Formula; Symmetry; System; Functional; Remark; Result
the reaction cyclo[C(CCH2)CCHCHCH]* → cyclo[CCCHCHCH]* + CH2C* on Co/Si-terminated CoSi2(110); -; -; harmonic transition-state theory on rev-vdW-DF2; "this method missed its lab check on barriers; the barrier may be too low, as DFT didn't follow the whole path"; "log10 of the forward rate constant in s⁻¹ (200 °C) -5.1; log10 of the forward rate constant in s⁻¹ (300 °C) -1.8; log10 of the forward rate constant in s⁻¹ (400 °C) 0.5"
COOH adsorbed on Ir(111) precovered with 1.9 hfac per nm²; -; 1.61 nm² cell, hfac: hexafluoroacetylacetonate; r2SCAN+rVV10//rev-vdW-DF2; the same calculation in rev-vdW-DF2 missed its lab check on clean surfaces; formation energy (against H2O(g), CH4(g) and H2(g)) 1.05 eV
otherwise H-covered Si(001)-2×1; -; "reaction GeCl3* + H* → GeCl2* + HCl(g) (elimination from an adsorbed fragment; the group's Cl leaves with the other site's H) at neighbouring atoms of two dimers in one row (Ge-GeCl3 and Ge-H), 2.36 nm² cell"; r2SCAN+rVV10; "not checked against measurements; the path's product lies well above the lowest"; "reaction energy (to the separated products) 2.35 eV; reaction energy (to the adsorbed products, before desorption) 2.11 eV; desorption energy of the gaseous product 0.23 eV"
non-crystalline HfO2 confined between the (001) faces of two TiN electrodes; -; "added O atom (bonded to 6 Ti at 2.17 to 2.21 Å; 4.2 Å into the electrode from the electrode's outer plane) at O on N's site (4.2 Å into the electrode from the electrode's outer plane) in a stack"; LAK ΔSCF on r2SCAN geometries; "atoms' shifts narrowly missed their lab check; one small model of the interface; the stack has a lower, rebuilt form; the shift's zero is unsure by a few tenths of an eV; includes this model's interface dipole"; core-level O 1s binding-energy shift (relative to the mean line 3 to 5.5 Å from the metal in the amorphous HfO2 without the defect) -0.04 eV
m-hafnium dioxide; -; W_Hf-Mg_Hf associate, in the q = 0 charge state; DFT (r2SCAN); such values missed their lab check; "initial-state O 1s binding-energy shift from the perfect crystal (one atom 1.2 Å from the defect's centre) 0.53 eV; initial-state O 1s binding-energy shift from the perfect crystal (one atom 1.4 Å from the defect's centre) 1.09 eV; initial-state O 1s binding-energy shift from the perfect crystal (one atom 2.4 Å from the defect's centre) 1.27 eV; initial-state O 1s binding-energy shift from the perfect crystal (one atom 2.5 Å from the defect's centre) -0.61 eV; initial-state O 1s binding-energy shift from the perfect crystal (one atom 2.7 Å from the defect's centre, the lower in value of 2 sorts there) -0.31 eV; initial-state O 1s binding-energy shift from the perfect crystal (one atom 2.7 Å from the defect's centre, the higher in value of 2 sorts there) 0.16 eV"
amorphous InGaZnO_x (In/Ga/Zn molar ratio 3/2/1); -; "In atom (bonded to 5 O; 3.61 Å from the defect) at an O vacancy holding two H (charge +2; as one H on metal and a hydroxyl; the missing O was bonded to 1 In, 1 Ga and 1 Zn; nearest metals Zn at 1.9 Å, Ga at 1.9 Å, In at 2.3 Å, Ga at 3.3 Å and In at 3.7 Å)"; DFT (r2SCAN); "such values missed their lab check, which had only other elements; a learned potential made the glass"; "quadrupole coupling C_Q of ¹¹⁵In 176 MHz; field-gradient asymmetry η 0.78"
the reaction CC(CF3)O* → CF3CO* + C* on Rh(100); -; -; optB88-vdW//rev-vdW-DF2; the same calculation in rev-vdW-DF2 missed its lab check; activation barrier from the adsorbed reactant 0.79 eV
O vacancy whose neighbors include 2 N in place of 2 O, near the interface of a-HfO2 on a-InGa3Zn2O8; -; 0.7 Å deep in a-InGa3Zn2O8, measured from interface 1; hybrid DFT (HSE06); "one site in one model; one charge is only metastable; the glass itself may hold the carrier; involves a charge at which two N have bonded as N2 or its anion; the defect moves or rebonds away from this site; includes a wider rearrangement of the stack; this method missed its lab check"; "transition level above valence band of amorphous InGa3Zn2O8 (+5/+4) 3.00 eV; transition level above valence band of amorphous InGa3Zn2O8 (+4/+3) 3.13 eV"
Al3YN4; Cm; point defect Ag_Y, ordered phase of the alloy; DFT (r2SCAN); the spin is unsure; "unpaired electrons (charge +2) 0.0; unpaired electrons (charge 0) 2; unpaired electrons (charge -1) 1; unpaired electrons (charge -2) 0.0; local moment on the Ag atom (charge 0, in its PAW sphere) 0.39 μB; local moment on the Ag atom (charge -1, in its PAW sphere) 0.22 μB"
N2O on hydroxylated rutile SnO2 (110) with 4.7 on-top OH and 4.7 bridging OH groups per nm²; -; undissociated, 0.78 molecules/nm²; rev-vdW-DF2//r2SCAN+rVV10; "not checked against measurements; depends on the slab's thickness"; adsorption energy (negative if bound) -0.22 eV
In-Ga-O in the amorphous phase (In:Ga at. ratio 1:5); -; "O atom (bonded to 3 Ga; 3.22 Å from the defect) at an O vacancy holding one H (charge +1; as H on metal; the missing O was bonded to 3 Ga; nearest metals Ga at 1.9 Å, Ga at 2.1 Å, Ga at 2.4 Å, Ga at 3.4 Å and Ga at 3.6 Å)"; HSE06 on r2SCAN geometries; "such values missed their lab check; a learned potential made the glass; includes a lasting rearrangement of the glass"; quadrupole coupling C_Q of ¹⁷O 3.86 MHz
the gas-phase protolysis Sc(NH2)Br2 + NH3 → Sc(NH2)2Br + HBr; -; -; collision-limit rate theory on PBE0-D3(BJ)//ωB97X-D3(BJ); "the same calculation in ωB97M-V missed its lab check on rates; no saddle was found, and the real rate may be far lower; the pair may be trapped as a complex"; "log10 of an upper bound on the rate constant in cm³ molecule⁻¹ s⁻¹ (100 °C, high-pressure limit) -24.8; log10 of an upper bound on the rate constant in cm³ molecule⁻¹ s⁻¹ (200 °C, high-pressure limit) -21.4; log10 of an upper bound on the rate constant in cm³ molecule⁻¹ s⁻¹ (300 °C, high-pressure limit) -19.2; log10 of an upper bound on the rate constant in cm³ molecule⁻¹ s⁻¹ (400 °C, high-pressure limit) -17.6"